Calculated properties

PET-MAD-S 1.6 (machine-learned potential) predicts that ZnPd3Mg4 (R-3m) has a K_0 of 82 GPa.
DFT (PBEsol) predicts that Co7Rh (P-6m2) has a K_0 of 243 GPa.
MACE-MPA-0 (machine-learned potential) gives TaZnGa2 (P4/mmm) a K_0 of 147 GPa.
PET-OMat-S (machine-learned potential) gives Pd3Ru (Pm-3m) a K_0 of 179 GPa.